Q: What does DFT-PBEsol give for ZrGe2 in Cmcm?
A: The enthalpy of formation is -0.7 eV/atom.